Calculated properties

Formula, Symmetry, Case, Functional, Remark, Result
amorphous InZnO_x (In/Zn = 1/5), -, "O atom (bonded to 2 In and 2 Zn; 3.24 Å from the defect) at an O vacancy (charge +2; the missing O was bonded to 1 In and 3 Zn; nearest metals Zn at 2.4 Å, Zn at 2.5 Å, Zn at 2.7 Å, Zn at 3.1 Å and In at 3.1 Å)", r²SCAN, such values missed their lab check; a learned potential made the glass; includes a lasting rearrangement of the glass, ¹⁷O quadrupole coupling C_Q (eQV_zz/h) 3.83 MHz; electric-field-gradient (EFG) asymmetry η 0.55
antipolar Pbca-ZrO2 with 6.25% of the host cations replaced by lanthanum and 6.25% by tantalum, -, "clamped to the polar phase's (001) plane at +2% biaxial strain, in its own lowest orientation, one quasi-random Zr28La2Ta2O64 cell", r2SCAN+rVV10, not checked against measurements, "min(a_pc, b_pc, c_pc) 4.982 Å; intermediate pseudocubic lattice parameter 5.199 Å; longest edge of the pseudocubic cell 5.396 Å"
product complex of the gas-phase oxygen transfer Rh(MeCp) + N2O → RhO(MeCp) + N2, -, triplet, ωB97M-V//ωB97X-D3(BJ), not checked against measurements, enthalpy change from the free reactants at 298 K -234.6 kJ/mol
gas-phase dissociation Ge(hmds)2⁺ → Ge(hmds)⁺ + hmds, -, hmds: bis(trimethylsilyl)amido, ωB97M-V//ωB97X-D3(BJ), not checked against measurements, E_diss at 0 K 2.07 eV
gaseous Mo(NtBu)2Me2, -, name: bis(tert-butylimido)dimethylmolybdenum, G0W0@ωB97X-D3(BJ)//ωB97X-D3(BJ), not checked against measurements, "ionisation energy of occupied level 13, counted from the highest, degenerate levels grouped 14.0 eV; ionisation energy of occupied level 14, counted from the highest, degenerate levels grouped 15.1 eV; ionisation energy of occupied level 15, counted from the highest, degenerate levels grouped 15.3 eV; ionisation energy of occupied level 16, counted from the highest, degenerate levels grouped 15.5 eV; ionisation energy of occupied level 17, counted from the highest, degenerate levels grouped 17.6 eV; ionisation energy of occupied level 18, counted from the highest, degenerate levels grouped 21.3 eV"
N2H4 adsorbed on (321)-oriented Mo precovered with ethylbenzene at 1.2 × 10¹⁴ molecules/cm², -, "1.67 nm² cell, PhEt: ethylbenzene", RPBE//rev-vdW-DF2, the same calculation in rev-vdW-DF2 missed its lab check on clean surfaces, E_ads (negative if bound) -0.81 eV
Ni, No. 225, "suspended (111)-oriented film, 0.2 nm in thickness,, 1 atomic layer, 300 K, current along [1-21]", GGA-PBEsol, not checked against measurements, ballistic conductance divided by width (G_b/W) 7.11 G₀/nm; Sharvin conductance per unit area 2.76 ×10¹⁵ S/m²; ballistic conductance per unit area relative to bulk 1.45; CRTA conductivity divided by the bulk value at identical τ 2.02; majority-spin fraction of the ballistic conductance 22 %
Zn/Ti co-doped rocksalt Al0.67Sc0.33N with 8.33% Zn and 8.33% Ti on the cation sites, -, "stress-free, one quasi-random Al24Sc16Ti4Zn4N48 cell", r²SCAN, the same calculation in r2SCAN+rVV10 missed its lab check, ΔE relative to wurtzite 98.8 meV per formula unit
monoclinic HfO2, -, "In–In complex (In_Hf–In_Hf), charge -1, spin 1/2, about C1 symmetry, nucleus: O with 2 Hf at 2.01 to 2.04 Å and 1 In at 2.22 Å, 2.74 Å from the atom with the most spin", DD-PBE0 on HSE06 geometries, this charge is never the stable one, ¹⁷O hyperfine coupling (A_xx + A_yy + A_zz)/3 -4.82 MHz; ¹⁷O dipolar hyperfine coupling T (A∥ = a_iso + 2T) -6.91 MHz; ¹⁷O quadrupole coupling constant 0.70 MHz; atomic spin population (Voronoi partitioning) 0.038 electrons
wet-etch cleavage of the Ge–O bond of Ge(GeH3)2(OH)–OGeH3 (Ge native-oxide cluster model) by HF2⁻(aq), -, "3 further explicit waters, etchant at 1 mol/L, associative path", PBE0-D3(BJ)/SMD//B3LYP-D4, "this method missed its lab check; no saddle was found, so a constrained structure stands in for it; in ωB97M-V/SMD it lies below a neighboring minimum, so is no barrier from that side", Gibbs free energy of TS2 (Ge–O bond cleavage) relative to the separated reactants at 25 °C 40.6 kJ/mol
"CF4 adsorbed on Cl-terminated Si(111), with one Cl on each top Si atom", -, "coverage 0.87 per nm², intact", r2SCAN+rVV10, -, "q_ads (Bader, net) -0.01 e; adsorption-induced vacuum level shift -0.01 eV"
corundum (Al2O3), -, "F–Y complex (F_O–Y_Al), charge 0, spin 1/2, about C1 symmetry, nucleus: Al with 5 O at 1.78 to 2.11 Å, 2.73 Å from the atom with the most spin", PBEsol on HSE06 geometries, this charge is never the stable one; the isotropic part lacks core polarization, isotropic component of the aluminum-27 hyperfine interaction 716 MHz; ²⁷Al dipolar hyperfine coupling b (A_∥ = a_iso + 2b) 29.0 MHz
cation-codoped polar orthorhombic ZrO2 containing Y (6.25% of cation sites) and V (6.25% of cation sites), -, "stress-free, one quasi-random Zr28Y2V2O64 cell", r2SCAN+rVV10, -, mean Bader net atomic charge on yttrium 2.26 e; mean Bader net atomic charge on zirconium 2.69 e; mean Bader net atomic charge on vanadium 2.36 e; mean Bader net atomic charge on oxygen -1.32 e
"(10-10) surface of β-phase Si3N4, originally clean, then O-substituted (2 N replaced by 3 O, 6.0 per nm²)", -, "recoil ejection of Si from the surface, kick along the outward normal to the Si atom, which has 4 Si-O bonds to the surface and lies 2.42 Å below the highest atom, 1.32 nm² cell at 0 K", PBEsol on r2SCAN geometries, not checked against measurements, "unrelaxed binding energy of Si (cost of removal as a neutral atom, all atoms fixed) 20.71 eV"
gas-phase abstraction pathway from SiCl(CH3)3 + NH2 to SiCl(CH2)(CH3)2 + NH3, -, -, transition-state theory with Eckart tunneling on CCSD(T)//ωB97X-D3(BJ), this method's rates of abstraction were about tenfold off measurements, log₁₀ of the rate coefficient in cm³ molecule⁻¹ s⁻¹ at 100 °C in the high-pressure limit -17.2; log₁₀ of the rate coefficient in cm³ molecule⁻¹ s⁻¹ at 200 °C in the high-pressure limit -16.5; log₁₀ of the rate coefficient in cm³ molecule⁻¹ s⁻¹ at 300 °C in the high-pressure limit -15.9; log₁₀ of the rate coefficient in cm³ molecule⁻¹ s⁻¹ at 400 °C in the high-pressure limit -15.4
"In-Ga-Zn oxide (amorphous, 1:3:6 metal atomic ratio)", -, "O atom (bonded to 2 Ga and 1 Zn; 2.94 Å from the defect) at an O vacancy with one H 2.3 Å away (charge -1; as H on metal; the missing O was bonded to 1 Ga and 3 Zn; the metals nearest to the vacant site are Ga at 1.5 Å, Zn at 1.7 Å, Zn at 1.7 Å, Zn at 2.6 Å and In at 3.4 Å)", r²SCAN, "not checked against measurements; a learned potential made the glass; metals trap two of the electrons, and in HSE06 such forms are almost never as stable as charge +1; without the cell's charged background, about 0.2 eV higher per unit of positive charge; with the core hole its sign may differ", initial-state ΔBE(O 1s) vs. the O mean in the defect-free film -0.34 eV; initial-state oxygen 1s core-electron binding energy minus that of the same atom without the defect -0.15 eV